Calculated properties

With PBEsol, we obtain for ordered Mg0.5Hg0.5O (P3m1) a density of 7.379 g/cm³, a mean distance to the nearest neighbour of 2.033 Å, a lattice constant a of 3.380 Å, a lattice constant c of 5.842 Å and a mean distance from the Hg site to its 4 nearest neighbours of 2.246 Å.
With PBEsol, we obtain for CSi3 (R3m) a density of 2.825 g/cm³, a mean distance to the nearest neighbour of 2.012 Å, a lattice constant a of 3.295 Å, a lattice constant c of 18.06 Å and a mean distance from the C site to its 4 nearest neighbours of 1.962 Å.
Calculations on LaCu2In (Fm-3m) (-4.5% uniaxial strain along [111]) with LDA yield a lowest optical phonon at the zone centre (negative if imaginary) of 79.82 cm⁻¹.
With mBJ, we obtain for HfSnO4 (P2/c) (-3.6% biaxial strain in the (010) plane) a theoretical band gap of 4.94 eV.
Calculations on WMoN2Br2 (P-6m2) with PBE yield a density of states within about 0.2 eV of the Fermi level of 0.771 states/eV per atom.
With SevenNet-l3i5 (machine-learned potential), we obtain for SnSi11 (R3) (+1.5% biaxial strain in the (0001) plane) an energy relative to the unstrained cell of 4.807 meV/atom and a mean in-plane stress, positive in tension of 2.350 GPa.
Calculations on Zn2BTaAs4 (I-4) with PET-MAD-S 1.6 (machine-learned potential) yield a volume of 20.7 Å³/atom.
With PBEsol, we obtain for ordered Ta0.5Nb0.5Cr2 (F-43m) (+2% biaxial strain in the (001) plane, other dimensions held) (remark: doubtful) an energy relative to the unstrained cell of 17.18 meV/atom.
Calculations on face-centered cubic Al with r²SCAN yield a bulk modulus of 93 GPa. Experimentally, it has a bulk modulus of 70 GPa (approximate).
With LDA, we obtain for LaAgZn (P-6m2) a density of states within about 0.2 eV of the Fermi level of 0.756 states/eV per atom and a mean Fermi velocity of 3.996 10⁵ m/s.
Calculations on Ru4Co3 (R3) (at 10 GPa) with LAK yield a density of states within about 0.2 eV of the Fermi level of 1.240 states/eV per atom.
With optB86b-vdW, we obtain for NbN (P6_3mc) a density of states within about 0.2 eV of the Fermi level of 0.292 states/eV per atom and a mean Fermi velocity of 3.197 10⁵ m/s.
Calculations on Ba3ZrSn2O9 (P4/mmm) (-0.5% uniaxial strain along [001]) with rigid-ion Morse (force field) yield a volume of 14.3 Å³/atom.
With MACE-MPA-0 (machine-learned potential), we obtain for InLiO (P4/mmm) (+1.5% biaxial strain in the (001) plane) a lowest optical phonon at the zone centre (negative if imaginary) of 74.80 cm⁻¹.
Calculations on MoNbCN (P3m1) with PBE yield a density of 8.334 g/cm³, a mean distance to the nearest neighbour of 2.196 Å, a lattice constant a of 2.938 Å, a lattice constant c of 5.728 Å and a mean distance from the Mo site to its 6 nearest neighbours of 2.179 Å.
With PBE, we obtain for AlB2 (P6/mmm) a density of states within about 0.2 eV of the Fermi level of 0.124 states/eV per atom, a Drude plasma energy (mean over directions) of 9.052 eV, a Drude plasma energy (in the basal plane) of 8.382 eV, a Drude plasma energy (along c) of 10.26 eV, a resistivity times mean free path, ρλ (mean over directions) of 8.973 10⁻¹⁶ Ω m² and a resistivity times mean free path, ρλ (in the basal plane) of 10.74 10⁻¹⁶ Ω m².